Simulation summary

DFT-PBEsol run on hexagonal PdCoGe (P6̄2m, No. 189), neutral Ge vacancy (V_Ge) (next to 3 Co, 2 Ge and 6 Pd), 27-atom cell, from the pure elements (remark: not the ground state) finished: defect formation energy = 1.69 eV
DFT-PBEsol run on monoclinic In₂Ga₃Al₂N₇ (Cm, No. 8), neutral N vacancy (V_N) (next to 3 Ga and 1 In), 42-atom cell, from the pure elements finished: defect formation energy = 2.93 eV
r²SCAN-L run on Pt4S5Te3 (Pm), neutral Pt vacancy (site 1 of 4), 24-atom cell, from the pure elements (remark: doubtful: it includes the strain energy of another functional's geometry) finished: defect formation energy = 2.71 eV
MACE-MPA-0 (machine-learned potential) run on tetragonal TiCoAl₂ (P4/mmm, No. 123), neutral Co vacancy (V_Co), 32-atom cell, from the pure elements finished: defect formation energy = 0.99 eV
DFT-PBEsol run on tetragonal La₆AlBi (P4/mmm, No. 123), neutral La vacancy (V_La) (next to 2 Al, 2 Bi and 8 La), 32-atom cell, from the pure elements finished: defect formation energy = 1.15 eV
DFT-r2SCAN run on trigonal MgBeZnTe₃ (P3m1, No. 156), neutral Be antisite on the Zn site (Be_Zn), 24-atom cell, from the pure elements finished: defect formation energy = 0.32 eV
MACE-MPA-0 (machine-learned potential) run on double perovskite Ba₂LuIrO₆, neutral Ba vacancy (V_Ba), 30-atom cell, from the pure elements finished: defect formation energy = 6.32 eV
AM05 run on tetragonal ScPd₅Sb (P4/mmm, No. 123), neutral Sc antisite on the Sb site (Sc_Sb), 28-atom cell, from the pure elements (remark: doubtful: it includes the strain energy of another functional's geometry) finished: defect formation energy = 0.24 eV
vdW-DF run on rhombohedral In₅Al₃P₇As (R3m, No. 160), neutral In vacancy (V_In) (site 2 of 5), 64-atom cell, from the pure elements (remark: doubtful: it includes the strain energy of another functional's geometry) finished: defect formation energy = 3.11 eV
rev-vdW-DF2 run on monoclinic Ge₅Si₉C₂ (Pm, No. 6), neutral Si vacancy (V_Si) (site 8 of 9), 32-atom cell, from the pure elements (remark: doubtful: it includes the strain energy of another functional's geometry) finished: defect formation energy = 1.14 eV
DFT-r2SCAN run on MgPd2Cu (P4/mmm), neutral C interstitial, 32-atom cell, from the pure elements finished: defect formation energy = 1.84 eV
r²SCAN+rVV10 run on tetragonal Sr₂TaNbO₆ (P4/mmm, No. 123), neutral O vacancy (V_O) (next to 1 Nb and 1 Ta), 30-atom cell, from the pure elements finished: defect formation energy = 6.55 eV
DFT-r2SCAN run on hexagonal CaInGe (P6₃/mmc, No. 194), neutral Ca antisite on the In site (Ca_In), 36-atom cell, from the pure elements finished: defect formation energy = 0.31 eV
DFT-HSE06 run on Li2VF6 (P42/mnm), neutral Li vacancy, 36-atom cell, from the pure elements (remark: doubtful: it includes the strain energy of another functional's geometry) finished: defect formation energy = 5.95 eV
DFT-PBEsol run on rhombohedral CaNi₂RuO₆ (R3, No. 146), neutral He interstitial (Heᵢ), 40-atom cell, from the pure elements (remark: doubtful) finished: defect formation energy = 1.32 eV
AM05 run on GaAl7N8 (Fmm2), neutral Al vacancy (site 2 of 4), 48-atom cell, from the pure elements (remark: doubtful: it includes the strain energy of another functional's geometry) finished: defect formation energy = 8.11 eV
DFT-HSE06 run on orthorhombic WMoRu₄Ir₂ (Amm2, No. 38), neutral Ir vacancy (V_Ir), 32-atom cell, from the pure elements (remark: doubtful: it includes the strain energy of another functional's geometry) finished: defect formation energy = 4.41 eV
DFT-r2SCAN run on Sr2RuFeO6 (C2/m), neutral Fe vacancy, 40-atom cell, from the pure elements finished: defect formation energy = 5.89 eV
r²SCAN+D3(BJ) run on tetragonal Au₇CuAl₂ (I4/mmm, No. 139), neutral Cu antisite on the Al site (Cu_Al), 30-atom cell, from the pure elements finished: defect formation energy = 1.19 eV
DFT-r2SCAN run on orthorhombic CuMnZrS₄ (Imma, No. 74), neutral Zr vacancy (V_Zr), 28-atom cell, from the pure elements finished: defect formation energy = 7.39 eV
mBEEF run on cubic ScZrNi₂ (Fm3̄m, No. 225), neutral Zr antisite on the Ni site (Zr_Ni), 32-atom cell, from the pure elements (remark: doubtful: it includes the strain energy of another functional's geometry) finished: defect formation energy = 2.83 eV
DFT-HSE06 run on CdZn3S3Se (P3m1), neutral Zn vacancy (next to 4 S), 32-atom cell, from the pure elements (remark: doubtful: it includes the strain energy of another functional's geometry) finished: defect formation energy = 5.19 eV
DFT (LDA) run on triclinic SnZnO₂ (P1̄, No. 2), neutral native Sn interstitial (Snᵢ), 32-atom cell, from the pure elements (remark: doubtful: it includes the strain energy of another functional's geometry) finished: defect formation energy = 1.14 eV
DFT-PBEsol run on cubic Mg₃ZnO₄ (P4̄3m, No. 215), neutral O vacancy (V_O), 32-atom cell, from the pure elements finished: defect formation energy = 5.46 eV